Simulation summary

At the DFT-PBEsol level, Sr3AsBi (Pmmn) (remark: without LO-TO splitting) shows a highest-frequency Γ mode without LO–TO splitting of 162 cm-1.